Compound  Symmetry  Case  Method  Wire-grid extinction ratio at 193 nm [dB]  Wire-grid transmittance at 193 nm [%]
Ti4GaSn  P-6m2  gap: HSE06, wavelength: 193, period: 100, width: 30, height: 150  Meep, on PBEsol  22.0  32
1T-TiSe2  -  -  Meep, on r2SCAN+D4  9.2  23
BiSbTe2S  R3m  -  Meep, on r2SCAN+rVV10 with the gap of HSE06  4.2  18
ruthenarsenite (RuAs)  -  -  Meep, on r2SCAN  24.1  35